Simulation summary

interstitial O near the a-ZrO2/a-SiO2 interface, depth of 0.8 Å in amorphous ZrO2 from interface 1, 2 O neighbor(s) in charge state +2, 3 Zr neighbor(s) in charge state -2
functional: HSE06
remark: one site in one model; a metastable level; the defect moves or rebonds away from this site; its depth differs with its charge; this method missed its lab check; includes rebonding
vertical transition level relative to the a-ZrO2 valence band maximum, q = +1 → 0: 2.73 eV
reorganisation energy released in charge state 0 after vertical charge transition from +1: 1.65 eV
1D configuration coordinate offset ΔQ, charge states +1/0: 13.8 amu^½ Å